| formula | symmetry | case | functional | remark | result |
|---|---|---|---|---|---|
| hydrogen-doped In2O3 (Ia-3) with [H_O] = 1.9×10²¹ cm⁻³ (4.17% of that sublattice) | - | periodic neutral impurities, r2SCAN lattice of the undoped host, spin-orbit coupling neglected | LAK on r²SCAN geometries | not checked against measurements | Fermi level relative to the conduction band minimum of the undoped host at the same electron concentration with a jellium background 1.660 eV |
| amorphous MoO3 surface (4.1 OH nm⁻²) representing the native oxide on Mo relative to the amorphous HfO2 surface (6.7 OH nm⁻²) | - | initial uptake of MoO2Cl2 after the inhibitor 3-hexyne (100 Pa; a layer with a one-molecule gap in each cell wherever it stays), precursor partial pressure 10 Pa | transition-state theory on optB88-vdW//r²SCAN+rVV10 (no better than guessing on published processes) | r2SCAN+rVV10 missed its lab check on sticking probabilities; first steps on ideal surfaces, not a film's selectivity; one patch of a glass that a learned potential made; the limits are for a further step that takes 1 s or no time; this approach missed its lab check on selectivity; uptake on oxidised Mo is rough | log₁₀ of uptake rate on oxidized Mo over HfO2 (lower limit, 400 °C) -5.2; log₁₀ of uptake rate on oxidized Mo over HfO2 (lower limit, 550 °C) -4.9; upper bound of the log10 uptake-rate ratio of oxidised Mo to HfO2 at 400 °C -2.0; upper bound of the log10 uptake-rate ratio of oxidised Mo to HfO2 at 550 °C -2.3 |
| the reaction CHCHC(O)CHCC* → CCHC(O)CHCC* + H* on Rh(211) | - | - | harmonic transition-state theory on r²SCAN+rVV10//rev-vdW-DF2 | the same calculation in rev-vdW-DF2 missed its lab check on barriers; the slab's lower magnetic state isn't used | log10(k1/s⁻¹), forward step, T = 200 °C 8.6; log10(k1/s⁻¹), forward step, T = 300 °C 9.4; log10(k1/s⁻¹), forward step, T = 400 °C 9.9; 300 °C reverse rate constant per site at unit coverages, log10(k/s⁻¹) 6.5 |
| bare W(110) | - | reaction [C2H3O2]* + Hf(NO3)4 → NO3* + [C2H3O2]Hf(NO3)3* at a full inhibitor layer of acetic acid (bound by AcOH → C2H3O2* + ½ H2; 7.4 per nm²), 1.48 nm² cell, gas at 10 Pa | transition-state theory on r²SCAN+rVV10 | not checked against measurements; from a constrained structure, not a true saddle; the adsorbed precursor is ionized, so this holds only at about one per cell; the final products' energy is unknown; with estimated vibrations | log10 of the net rate per site in s⁻¹ at 150 °C, for this reaction in the absence of competing ones -42.0; log10 of the net rate per site in s⁻¹ at 250 °C, for this reaction in the absence of competing ones -34.5; log10 of the net rate per site in s⁻¹ at 350 °C, for this reaction in the absence of competing ones -29.4 |
| amorphous Al2O3 with 7.2 OH per 100 Å² of surface | - | reaction Si(nPr)Cl3 → Si(nPr)Cl2* + Cl* (Si(nPr)Cl3 = trichloro(propyl)silane), 1.11 nm² supercell | r²SCAN+rVV10 | one patch of a glass that a learned potential made; the slab has a lower form | interatomic distance across the newly formed Si–O bond in the relaxed product 1.71 angstrom; interatomic distance across the newly formed Cl–Al bond in the relaxed product 2.36 angstrom |
| zinc-blende Si0.5Ge0.5 | - | phosphorus–hydrogen defect pair (P_Si–H_i), an ordered alloy, charge +1, spin 1/2, about C3v symmetry, nucleus: Si with 4 Ge at 2.39 to 2.40 Å, 5.79 Å from the atom with the most spin, mean of 3 alike | DD-PBE0 on HSE06 geometries | this charge is never the stable one | Voronoi spin population of the atom 0.021 electrons |
| gas-phase reaction LaCp3 + H2O → LaCp2(OH) + CpH | - | - | r²SCAN-D4//PBE0-D3(BJ) | not checked against measurements | ΔH_298K for the reaction 47.2 kJ/mol |
| low-density a-InGaZnO4 (ρ = 4.75 g/cm³) | - | Zn atom (bonded to 4 O; 3.60 Å from the defect) at an O vacancy holding one H (charge +1; as H on metal; the missing O was bonded to 1 In and 3 Zn; nearest metals Zn at 1.9 Å, In at 1.9 Å, Zn at 2.0 Å, Zn at 3.1 Å and Zn at 3.2 Å) | LAK on r²SCAN geometries | such values missed their lab check; a learned potential made the glass | electric quadrupole interaction constant C_Q(⁶⁷Zn) 39.0 MHz |
| a-InGaZnO (In:Ga:Zn = 3:1:2) | - | In atom (bonded to 5 O; 2.87 Å from the defect) at an O vacancy holding one H (charge +1; as H on metal; the missing O was bonded to 2 In and 2 Zn; nearest metals Zn at 1.8 Å, In at 2.1 Å, In at 2.5 Å, Zn at 2.6 Å and In at 3.1 Å) | HSE06 on r²SCAN geometries | such values missed their lab check, which had only other elements; a learned potential made the glass | QCC C_Q for In-115 -339 MHz |
| NH3 adsorbed on Pt(111)-(2×2)-O with 0.25 ML O in fcc hollows | - | 0.94 intact molecules per nm² | RPBE | not checked against measurements | adsorbate binding energy Eb (more negative = stronger binding) -0.68 eV |
| a-SiO2 functionalized with OH at 4.1 groups/nm² | - | C atom (in C4H12N2Zr; bonded to 3 H and N; one of 4 alike) of the adsorbed product of the step O-H* + O-Zr(NMe2)3* → (O)2Zr(NMe2)2* + HNMe2 (earlier: Zr(NMe2)4 binds at O-H and loses NMe2 as HNMe2), adsorption density 0.69 nm⁻² | HSE06 ΔSCF on r²SCAN+rVV10 geometries | not checked against measurements; one small patch, and a learned potential made the glass; the surface is metastable, as it has a lower form; the product may have lower forms | ΔBE(C 1s) relative to C bound to 3 H and N in Zr(NMe2)4(g) 0.18 eV |
| the reaction CO2* → CO* + O* on Al-terminated RuAl(100) precovered with 16.7 O per nm² | - | 1.07 nm² cell | rev-vdW-DF2 | this method missed its lab check on clean surfaces' barriers; the layer has a lower arrangement that the search missed; the surface itself rearranges; the layer rearranges into a lower form than its reference; a reactant or product has no intact minimum | TS energy vs. gas-phase reactant -1.42 eV; change in transition-state energy from the clean surface, with both energies relative to the gas -0.71 eV |
| O vacancy near the amorphous HfO2/amorphous InGaZn4O7 interface | - | 4-coordinated site (all Hf) in amorphous HfO2, 5.5 Å away from interface 2 | TASK | one site in one model; shallow levels aren't counted; a nearby site is lower; a lower state of another sort isn't counted; a lower structure may be missing | Fermi-level-independent charge state in the band gap of amorphous InGaZn4O7 2 e |
| tetragonal (P42/nmc) HfO2 co-doped with Gd on 3.12% and Sc on 3.12% of the cation sites, with compensating vacancies on 1.56% of the O sites | - | zero stress, one Hf30GdScO63 special quasirandom structure (SQS) | DFT-r2SCAN | the same calculation in r2SCAN+rVV10 missed its lab check; the tetragonal cell is distorted, and is tetragonal only on average | orientationally averaged static dielectric constant, clamped cell 34.0; smallest principal component of the clamped static dielectric tensor 19.1; intermediate principal static dielectric constant at constant strain 35.8; highest principal static k value at fixed strain 47.1 |
| the gas-phase dissociation LaCp⁺ → La⁺ + Cp | - | - | ωB97M-V//ωB97X-D3(BJ) | not checked against measurements; an atom's spin-orbit lowering may be too small | dissociation energy at 0 K 4.82 eV |
| the aqueous cleavage of the Si-C bond of Si(OH)3-CH2CH2SiH3 (a cluster model of SiC or SiCO) by HF2⁻ | - | 3 further explicit waters, etchant at 1 mol/L, an alternative to the lowest path found, dissociative path | ωB97M-V/SMD//B3LYP-D4 | this method missed its lab check; the vibrations don't confirm a saddle | ΔG‡(25 °C, largest rise from reactants or any earlier minimum) 185.1 kJ/mol |
| gas-phase dissociative ionization e⁻ + CoCp(CNMe) → Co(CNMe) + Cp⁺ + 2 e⁻ | - | CNMe: methyl isocyanide | ωB97M-V//ωB97X-D3(BJ) | not checked against measurements; spin-contaminated | thermodynamic energy threshold E_thr at 0 K 12.13 eV |
| Ga dangling bond back-bonded to three N atoms near the interface of SiO2 on the polar faces of GaN | - | 0.7 Å into the GaN from interface 1, the Ga face, (0001), of GaN against SiO2, total charge 0, reaction: Ga-H + HF → Ga-F + H2 | DFT-HSE06 | one path at one site in one model; the H2 is bound to the site; an end point may not be fully relaxed; more than one step, with one saddle converged; not checked against measurements | saddle-point energy measured from the neutral passivated site and a gas-phase HF molecule at infinite separation 0.28 eV |
| B1 MgO | - | interstitial manganese, μi = μi(pure element) for every species | rev-vdW-DF2 with HSE06 band edges | a lower state may be missing; not checked against measurements | formation energy for EF in the middle of the band gap 8.53 eV; energetically most favorable charge state, Fermi level halfway between VBM and CBM 1 e |
| polar orthorhombic Hf0.5Zr0.5O2 (space group 29) with a cation-site Si fraction of 6.25% | - | film orientation (111), biaxial strain -2%, alloy model: one Hf15Zr15Si2O64 SQS, domain state: single, tensor axes: 1 = long axis, 3 = P direction from the fluorite reference | DFT (LDA) | not checked against measurements | C11 381 GPa; C22 404 GPa; C33 391 GPa; C23 150 GPa; C13 139 GPa; C12 169 GPa |
| Pd2Ga | Pnma | r²SCAN meta-GGA geometry, axes labelled c, a, b from longest to shortest | r²SCAN + Boltzmann transport with a constant mean free path | this method missed its lab check; the bands' parts of the mean Hall coefficient nearly cancel, so unequal scattering could change even its sign | effective carrier density derived from the magnitude of the averaged Hall coefficient at 295 K 8.82 ×10²² cm⁻³; Hall mobility per nm of mean free path at 295 K 0.547 cm²/Vs |
| interstitial Ti in amorphous Ru80P20 | - | optimized from starting points in the largest free-volume pockets, avg. over sites | RPBE on r²SCAN geometries | not checked against measurements; a learned potential made the glass | dissolution energy relative to bulk Ti -1.01 eV |
| wurtzite GaN | - | magnesium at the gallium position, charge 0, spin 1/2, about C1 symmetry, nucleus: Ga with 4 N at 1.91 to 1.96 Å, 1.91 Å from the atom with the most spin, mean of 2 alike, the higher in isotropic coupling's size of 2 such | r²SCAN on HSE06 geometries | may not be the lowest state of this charge; the cell is far too small for this state | CQ(⁶⁹Ga) -10.9 MHz; Voronoi spin population of the atom -0.001 electrons |
| gaseous ZnEt(NHMe) | - | name: ethyl(methylamido)zinc | ωB97X-D3(BJ) | - | central atom–ligand distance d(Zn–C) 1.940 angstrom; Zn–N separation 1.813 angstrom; C–Zn–N interatomic angle 180 ° |